Computed values

Q: What does band alignment (HSE06, as a correction to r2SCAN+rVV10) give for the (010) face of Li<sub>2</sub>ZnSiSe<sub>4</sub> [Pmn2<sub>1</sub>] (against: water)?
A: The HSE06 driving force for photocatalytic H₂ evolution at pH 7 is 1.16 eV, the depth of the valence band edge below the water oxidation level at pH 7 with the HSE06 hybrid functional is 0.64 eV and the min(HER margin, OER margin) at pH = 7 (HSE06, most stable surface) is 0.64 eV.